Simulation summary

## trigonal Ta5MoN6 (space group #162)
SevenNet-l3i5 (machine-learned potential) results
ΔE_f: -0.9 eV atom⁻¹

## hexagonal Ti2P4Te (space group #187)
r²SCAN results
remark: doubtful: it includes the strain energy of another functional's geometry
ΔE_f: 0.0 eV atom⁻¹

## hexagonal TiSTe (space group #187)
TPSS results
remark: doubtful: it includes the strain energy of another functional's geometry
ΔE_f: -0.8 eV atom⁻¹

## orthorhombic Ga6AlSb7 (space group #44)
MACE-MPA-0 (machine-learned potential) results
ΔE_f: -0.2 eV atom⁻¹